compound & system & functional & remark & d_min(C–C) [Å] & C-C bond length (max) [Å] & adsorbate–surface C–Ir bond length [Å] & z coordinate relative to the highest non-hydrogen atom of the slab without adsorbate [Å] \\
\hline
pristine iridium (111) substrate & C atom (bonded to 3 C, and to Ir of the surface) of intact adsorbed (1,3-cyclohexadiene)(methylcyclopentadienyl)iridium, coverage 0.98 per nm² & r2SCAN+rVV10 & partly dissociated, with a bond stretched by over 18% & 1.44 & 1.49 & 2.34 & 2.6 \\